First-principles data

- Mg2RhAu in P4/mmm: r²SCAN spectral width of the hyperbolic regime 0.00 eV, avg. Im ε_inter for λ from 800 to 2500 nm 44